transition-state theory on r2SCAN+rVV10 (no better than guessing on published processes) predicts that the initial uptake of HfCl4 after the inhibitor butylphosphonic acid (100 Pa; a layer with a one-molecule gap in each cell wherever it stays) on bare TiN(100) vs. amorphous SiO2 (4.1 OH nm⁻²) (precursor partial pressure 10 Pa) (remark: this method missed its lab check on sticking probabilities; first steps on ideal surfaces, not a film's selectivity; one patch of a glass that a learned potential made; the slab has a lower form; this approach missed its lab check on selectivity; uptake on SiO2 may be too high; uptake on TiN(100) is rough) has a log10(rate on TiN(100) / rate on SiO2) at 150 °C of -19.9, a log10(rate on TiN(100) / rate on SiO2) at 250 °C of -17.1 and a log10(rate on TiN(100) / rate on SiO2) at 350 °C of -15.1.